crystal, case, functional, remark, ²⁷Al isotropic hyperfine coupling constant [MHz], ²⁷Al dipolar hyperfine coupling b (A∥ = a_iso + 2b) [MHz]
Al1 N1, "hydrogen-nitrogen pair (H_i–N_i), charge +1, spin 1/2, about C1 symmetry, nucleus: Al with 4 N at 1.83 to 1.90 Å, 2.66 Å from the atom with the most spin", hybrid DFT (HSE06), the isotropic part lacks core polarization, 39.8, 5.75